Computed values

[PBEsol] (1 0 0) VPdAu surface (space group I4mm, No. 107), 11.0 Å film: WF = 4.61 eV
[r²SCAN+D3(BJ)+SOC] IrRhZnSi (space group F-43m), (110) surface, 6.3 Å film: WF = 5.01 eV
[r2SCAN] PdSn, (110) slab, about 10 Å thick, with Ge for the outermost Sn: WF = 4.44 eV
[LDA] (1 0 0) SrPdAuSn₂ surface (space group P4/nmm, No. 129), 7.0 Å film: WF = 3.69 eV
[r²SCAN+SOC] TaWS₂Se₂ (space group Cm, No. 8), two-dimensional crystal, 3 layers (remark: doubtful): WF = 5.88 eV
[r2SCAN] WMoGeSi3 (space group Cmcm), (010) surface, 11.9 Å film: WF = 4.55 eV
[PBEsol] (1 0 0) Ba₃Ge₄ surface (space group Immm, No. 71), 10.6 Å film: WF = 2.69 eV
[HSE03+SOC] TiSnSe₂Te₂ (space group P2/m, No. 10), two-dimensional crystal, 1 layer (remark: doubtful): WF = 5.40 eV